Simulation summary

1. rock-salt TiN (Fm-3m, #225): the RPA on formation and cohesion (on r2SCAN's orbitals) cohesive energy by the RPA 6.45 eV per atom; vs experimental value: cohesive energy 6.6 eV per atom (NaCl type)